First-principles data

When interstitial He in Ca2Ta8C9 (R-3m) is calculated with r2SCAN, the E_b of one added He atom is -1.30 eV, the lattice volume expansion due to a single helium interstitial is 5.0 Å3 and the difference in total cell magnetic moment (with minus without one interstitial He atom) is 0.00 μB.

We ran r2SCAN on SrZn12 (Fm-3c) and found that its rigidity modulus is 54 GPa and its modulus of elasticity is 133 GPa.

We ran r2SCAN on CuZn2O3 (Imm2) and found that its rigidity modulus is 40 GPa and its modulus of elasticity is 107 GPa.

We ran r2SCAN on Pt2CuB (Pnma) and found that its D_calc is 15.46 g/cm^3, its signed distance to the hull of all other phases (positive above) is 16 meV/atom, its cohesive energy (E_coh) is 5.58 eV/atom and its D(E_F) is 0.10 per eV per atom.

We ran r2SCAN on the (211) surface of Y2C3 (yttrium sesquicarbide) (I-43d) and found that its γ_surf is 1.21 J m-2.

We ran r2SCAN on the (110) surface of (SF6)(F2) (C2/c) and found that its γ_surf is 0.02 J m-2.

When Ho5Pt3 (P4/ncc) is calculated with PBEsol, the rigidity modulus is 23 GPa and the modulus of elasticity is 64 GPa.

We ran r2SCAN on Y3Ir2Ge6 (Immm) and found that its D_calc is 8.19 g/cm^3, its signed distance to the hull of all other phases (positive above) is 174 meV/atom, its cohesive energy (E_coh) is 5.18 eV/atom and its D(E_F) is 0.38 per eV per atom.

We ran the study of a defect (r2SCAN+rVV10, along one configuration coordinate) on N on O's site in BC18O2F15 (P-1) and found that its defect Huang-Rhys factor S is 3.2 and its room-temperature spectral width of the acceptor emission is 0.54 eV.

When Sr15LaAcHf15O48 (P1) (compare: mixture) is calculated with LDA, the LDA equilibrium volume is 13.34 Å³/atom and the E_f (LDA) is -3.692 eV/atom.

We ran PBEsol on PdW2N3 (P-6m2) and found that its heat of formation is -0.45 eV/atom.

We ran r2SCAN on Ti3VC4 (Cmmm) and found that its bulk modulus is 278 GPa.